1. amorphous InGaZnO4 (cooled at 270 K/ps), O atom (bonded to 1 In, 1 Ga and 2 Zn; 3.89 Å from the defect) at interstitial H (charge +1; as a hydroxyl; nearest metals Zn at 2.3 Å, In at 2.5 Å, Zn at 2.8 Å, In at 2.9 Å and Zn at 3.1 Å): DFT-r2SCAN (remark: not checked against measurements; a learned potential made the glass; without the cell's charged background, about 0.2 eV higher per unit of positive charge; with the core hole its sign may differ) initial-state O 1s binding-energy shift (relative to its element's mean in the defect-free film) 0.80 eV, initial-state O 1s binding-energy shift (relative to the same atom without the defect) 0.21 eV